Simulation summary

bare Ru(0001) surface, C atom (bonded to 2 H, N and C; C-N 1.47 Å, C-C 1.53 Å; one of 3 alike) of intact adsorbed Zr(NEtMe)4, 0.63 nm⁻² coverage
functional: PBEsol ΔSCF on r²SCAN+rVV10 geometries
remark: its lab check passed, but had no case like this
C 1s binding energy (referenced to the Fermi level, calibrated to one measured line): 285.33 eV